DFT results

the surface reaction cyclo[C(CC)CCC(CH2)CHCH](ads) → cyclo[C(CC)CCC(CH)CHCH](ads) + H(ads) on Ru(10-15) was studied in optB88-vdW//rev-vdW-DF2 (remark: not checked against measurements), where its ΔrE for separately adsorbed species equals 0.34 eV. The reaction Ru(tmm)(CO)3 → Ru(tmm)(CO)2* + CO* (Ru(tmm)(CO)3 = tricarbonyl(trimethylenemethane)ruthenium) at a full inhibitor layer of acetic acid (bound by AcOH → C2H3O* + O* + ½ H2; 3.9 per nm²) on clean Mo(110) (1.54 nm² cell) was studied in optB88-vdW//r2SCAN+rVV10 (remark: not checked against measurements), where its reaction energy from the separated reactants to the adsorbed products equals -0.62 eV. Within HSE06-D3(BJ)//r2SCAN+rVV10, the reaction Ru(tmm)(CO)3 → Ru(tmm)(CO)2* + CO (Ru(tmm)(CO)3 = tricarbonyl(trimethylenemethane)ruthenium) at a full inhibitor layer of acetylacetone (enol) (bound by Hacac + OH* → C5H7O2* + H2O; 3.6 per nm²) on a-Al2O3 with an OH site density of 7.2 sites/nm² (1.11 nm² cell) (remark: not checked against measurements; a surface atom is drawn up, over an unknown barrier; one patch of a glass that a learned potential made; the slab has a lower form) is found to have a reaction energy from the separated reactants to the adsorbed products of 1.74 eV and a ΔEr for non-interacting reactants going to non-interacting products of 1.77 eV. Within r2SCAN+rVV10, the reaction [C2H3O2]* + Ru(chd)(CO)3 → [C2H3O2]Ru(chd)(CO)2* + CO (Ru(chd)(CO)3 = tricarbonyl(1,3-cyclohexadiene)ruthenium) at a full inhibitor layer of acetic acid (bound by AcOH + OH* → C2H3O2* + H2O; 3.4 per nm²), less one molecule per cell, on amorphous SiO2 with 4.1 OH per nm² (1.45 nm² cell) (remark: not checked against measurements; one patch of a glass that a learned potential made; the slab has a lower form) is found to have a reaction energy from the separated reactants to the adsorbed products of 0.69 eV and a ΔEr for non-interacting reactants going to non-interacting products of 0.91 eV.